Simulation summary

Q: What does LDA give for As1 Li1 Mn1 (space group P4/nmm) ((001) biaxial strain, ε = -0.5%)?
A: The total magnetic moment per atom is 0.00 Bohr magnetons per atom.

Task: estimate the LDA result for PtNiSi (space group I-4m2) (on the lattice of PtPdSi).
Answer: total magnetic moment per atom 0.00 Bohr magnetons per atom

Q: What does PBEsol give for CCTO (CCTO) (+1.5% equibiaxial strain in (111), other strain components zero)?
A: The total magnetic moment per atom is 0.15 Bohr magnetons per atom.

Task: estimate the LDA result for Cu3 Ge3 O8 Zn2 (space group P4mm) (remark: doubtful: it relaxed to a cell whose proportions differ from the given one's by over 8%).
Answer: total magnetic moment per atom 0.00 Bohr magnetons per atom